{"formula": "polar Pca2₁ phase of Hf0.5Zr0.5O2 with 6.25 cat.% Yb and compensating vacancies on 1.56% of O sites", "case": "zero stress, one Hf15Zr15Yb2O63 SQS supercell, coherent switching path through the t-phase", "xc": "r²SCAN+rVV10", "average relative displacement of anions and cations on polarization reversal [angstrom]": 0.539, "path-averaged Z* per anion [e]": -1.96}